First-principles data

1. Hg3SSeTe (space group P3m1): PET-OMat-S (machine-learned potential) (remark: without LO-TO splitting) top zone-centre optical mode 229 cm-1
2. rubidium potassium lithium telluride (RbKLi2Te2) (space group P4mm): GAM (remark: doubtful) hole effective mass m_h* harmonically averaged over directions 0.933 m0
3. trimanganese silicide (Mn3Si) (space group P6_3/mmc), lattice fixed to that of Mn3Ge: DFT-PBEsol nearest-neighbor distance averaged over all atoms 2.505 angstrom, mean Si-site bond distance (CN = 12) 2.541 angstrom
4. Zr-Mo-Au compound Zr2MoAu (space group P4/mmm): PET-MAD-S 1.6 (machine-learned potential) arithmetic mean of the Voigt and Reuss shear moduli 46.09 GPa, Hill-averaged Young's modulus 122.5 GPa, C11 186.4 GPa, C12 105.5 GPa, C13 80.51 GPa, C33 174.8 GPa
5. Sr5Se4Te (space group Immm), uniaxial strain ε = +1.2% along [001]: DFT-r2SCAN energy relative to the unstrained structure 0.887 meV per atom, uniaxial stress (+ tensile, − compressive) 0.735 GPa
6. Ti2VZn (space group Cmmm): DFT-PBEsol electronic density of states near the Fermi level (within about 0.4 eV) 1.372 states/eV per atom
7. Rb2K2SeS (space group Pmn2_1): mBEEF formation energy from the elements -1.23 eV atom⁻¹
8. SrCaPI (space group R3m): DFT-PBEsol C13 19.76 GPa, C33 52.28 GPa, C44 19.62 GPa, ν (Hill average) 0.245, polycrystalline longitudinal elastic wave velocity v_l 4.022 km/s, transverse elastic wave velocity in the polycrystal 2.337 km/s
9. WSSe (space group R3m), at 6 GPa: r2SCAN+D3(BJ) cell length a 3.190 angstrom, c-axis lattice parameter 17.90 angstrom, crystallographic density D_x 9.312 g/cc, nearest-neighbor distance averaged over all atoms 2.430 angstrom, d_min(Se–first shell) 2.508 angstrom, first-shell Se bond distance (max.) 2.508 angstrom
10. Hf2S2SeTe (space group P3m1): DFT-PBEsol electronic density of states near the Fermi level (within about 0.2 eV) 0.236 states/eV per atom
11. NbS2F2 (space group P-1), at 1 GPa: r2SCAN+D3(BJ) atomic volume 16.1 Å^3/atom
12. vanadium ruthenium nitride (V3RuN) (space group Pm-3m): DFT (LDA) atomic volume 11.3 Å^3/atom